| crystal | case | theory | remark | ¹⁷O principal hyperfine coupling constant (smallest in magnitude) [MHz] | oxygen-17 hyperfine interaction tensor eigenvalue with the middle absolute value [MHz] | largest-magnitude principal value of the ¹⁷O hyperfine tensor [MHz] | A_iso^core(¹⁷O) [MHz] |
|---|---|---|---|---|---|---|---|
| m-hafnium(IV) oxide | Ta_Hf-Hᵢ pair, charge +1, spin 1/2, about C1 symmetry, nucleus: O with 1 H at 1.91 Å, 1 Ta at 2.06 Å and 2 Hf at 2.08 to 2.14 Å, 2.06 Å from the atom with the most spin | hybrid DFT (HSE06) | this charge is never the stable one | -4.29 | 6.59 | 8.32 | 1.19 |